DFT results

formula & theory & result \\
\hline
tetragonal Sn(110) grown on monoclinic Y2SiO5(20-1), coincidence cell 3 & r2SCAN+rVV10 & shortest interatomic distance across the interface 2.11 Å; potential step due to the interface dipole 1.28 eV \\
3C-Ag(100) grown on cubic CoAl2O4(100) & r2SCAN+rVV10 & shortest interatomic distance across the interface 2.28 Å; potential step due to the interface dipole -1.37 eV \\
face-centered cubic Al(100) grown on orthorhombic BiInO3(100) & r2SCAN+rVV10 & shortest interatomic distance across the interface 1.82 Å; potential step due to the interface dipole 0.168 eV \\
fcc Cu(100) grown on orthorhombic AlInN2(100) [wurtzite (11-20)] & r2SCAN+rVV10 & shortest interatomic distance across the interface 2.00 Å; potential step due to the interface dipole 0.582 eV \\
pyrochlore Gd2Ti2O7(110) grown on SiO2(100) [I-42d] & r2SCAN+rVV10 & shortest interatomic distance across the interface 1.64 Å \\
A15 Nb3Te(111) grown on rhombohedral NiBr2(0001) & r2SCAN+rVV10 & shortest interatomic distance across the interface 2.69 Å; potential step due to the interface dipole -1.23 eV \\
P63/mmc Hf(0001) on P-3m1 SnS2(0001) & r2SCAN+rVV10 & shortest interatomic distance across the interface 2.46 Å; potential step due to the interface dipole -1.55 eV \\
face-centered cubic Pt(100) grown on cubic C(100) & r2SCAN+rVV10 & shortest interatomic distance across the interface 2.03 Å \\